Simulation summary

cesium magnesium bromide (CsMgBr3) (P6_3/mmc, hexagonal) by r2SCAN+rVV10 => magnitude of the Mg quadrupole coupling constant 0.775 MHz, maximum magnesium nuclear quadrupole resonance (NQR) frequency 0.232 MHz, principal component of the electric field gradient at the bromine site -10.3 ×10²¹ V/m², Br quadrupolar asymmetry parameter ηQ 0.41, magnitude of the Br quadrupole coupling constant 77.1 MHz, maximum bromine nuclear quadrupole resonance (NQR) frequency 39.6 MHz
TaW2B4 (Immm) by r2SCAN meta-GGA => computed bandgap 0.00 eV
Rh2IrTe6 (C2/m, monoclinic) by r2SCAN meta-GGA => number of 4d electrons per rhodium atom in filled states 8.3, occupied Rh 4d band centre relative to EF -3.04 eV, number of 5d electrons per iridium atom in filled states 8.0, occupied Ir 5d band centre relative to EF -3.59 eV, number of 5s electrons per tellurium atom in filled states 1.8, occupied Te 5s band centre relative to EF -12.15 eV
Cs2Au2TiTe4 (C222) by r2SCAN+rVV10 shifted to the HSE06 gap => refractive index n along [100] at λ = 589 nm 3.73, index of refraction along b at a wavelength of 589 nm 4.03, refractive index along the c axis at 589 nm 3.68
Sc3SBr7 (P3m1) by r2SCAN+rVV10 => avg. Bader charge (Sc) 1.90 e, avg. Bader charge (S) -1.14 e, avg. Bader charge (Br) -0.65 e
NbSbO4 (P-1, triclinic) by r2SCAN meta-GGA => E above hull 42 meV/atom, crystal binding energy relative to isolated atoms 5.65 eV per atom, crystal density 5.53 g/cm³, spin-orbit-corrected formation energy per atom -2.253 eV per atom; vs experiment: NbSbO4 (stibiocolumbite, Pna21): density 5.68 g/cm³ (calculated from unit cell, X-ray)
La6Al2N (Fm-3m) by r2SCAN meta-GGA => avg. Bader charge (La) 0.89 e, avg. Bader charge (Al) -1.71 e, avg. Bader charge (N) -1.79 e
K2NpTe3 (C2/m) by r2SCAN+rVV10 => number of 3p electrons per potassium atom in filled states 6.0, band center ε_3p − E_VBM of occupied K states -13.20 eV, number of 6d electrons per neptunium atom in filled states 2.3, number of 5f electrons per neptunium atom in filled states 4.0, band center ε_5f − E_VBM of occupied Np states -0.67 eV, number of 5s electrons per tellurium atom in filled states 1.7
Rb2SeO3 (P321, trigonal) by r2SCAN meta-GGA => mean Rb Bader volume 26.7 Å³, mean Se Bader volume 20.8 Å³, mean O Bader volume 18.5 Å³
Rb3(B12H12)I (R-3m, rhombohedral) by HSE06 hybrid DFT => computed min. direct gap 5.80 eV, computed band gap including spin-orbit coupling 5.53 eV, computed minimum direct band gap with spin-orbit coupling 5.54 eV
ZrTaGe2Sb2 (P4mm) by r2SCAN meta-GGA => avg. Bader charge (Zr) 1.44 e, avg. Bader charge (Ta) 1.06 e, avg. Bader charge (Ge) -0.55 e, avg. Bader charge (Sb) -0.70 e
CoAlO3 (R-3, rhombohedral) by r2SCAN+U shifted to the HSE06 gap => long-wavelength refractive index 2.14, high-frequency relative permittivity 4.60, n at 589 nm 2.22, Δn(λ → ∞) 0.029, optical birefringence at 589 nm 0.037, Abbe number 22
CaIrGe (Pnma, orthorhombic) by r2SCAN meta-GGA => atomic volume 18.8 Å3/atom
Sr2Pt4Zn3In (P-4m2) by r2SCAN meta-GGA => atomic volume 20.2 Å3/atom
Pr2Co2Al (C2/c, monoclinic) by r2SCAN meta-GGA => dNN(Co–Co) 2.30 angstrom, shortest Co–Al bond length 2.60 angstrom, shortest Pr–Co bond length 2.94 angstrom
Y2MgVO6 (P21/c) by HSE06 hybrid DFT => computed min. direct gap 2.99 eV